Computed values

PBE0-D3(BJ) gives the gas-phase reaction BCl2Br → BClBr + Cl (remark: not checked against measurements) a bond dissociation enthalpy at 298 K of 486.0 kJ mol⁻¹ and a ΔS_rxn at 298 K and 1 bar of 142 J/(mol K).
transition-state theory on ωB97M-V//r2SCAN+rVV10 gives the reaction NH2* + phenol → OPh* + NH3 on amorphous Si3N4 with 4.3×10¹⁴ cm⁻² NH2 and 4.3×10¹⁴ cm⁻² NH (A = 1.16 nm², P = 10 Pa) (remark: r2SCAN+rVV10 missed its lab check on sticking probabilities; its edge-sharing tetrahedra may be unusually reactive; one patch of a glass that a learned potential made; the slab has a lower form; with estimated vibrations) an Arrhenius activation energy at 250 °C, relative to the adsorbed state of 1.28 eV, a log10 of the surface reaction rate constant relative to the adsorbed state, k in s⁻¹, T = 250 °C of 0.0, a base-10 logarithm of the reverse rate coefficient in s⁻¹ at 250 °C of -1.6 and a log10 of the reactive sticking probability at 250 °C of -8.2.
PBEsol predicts that a random distribution of Si on the Ta sublattice of Ta in Im-3m (concentration of 3.0 per 100 host sites) has a minimum Si–Si nearest-neighbor distance of 3.21 Å, a minimum interatomic distance r_min for Si-Ta pairs of 2.69 Å and a minimum Ta–Ta nearest-neighbor distance of 2.77 Å.
HSE06 on r2SCAN+rVV10 geometries predicts that a slab model of the monoclinic Hf0.5Zr0.5O2 (001) surface (P21/c, free-standing, 6 cation layers) (alternating Hf and Zr planes, 2 O per surface per 27 Å² cell replaced by 2 F each) (remark: this method missed its lab check; the k-mesh can miss a band edge) has an ionisation energy from the bulk band edge (mean of both faces) of 10.27 eV.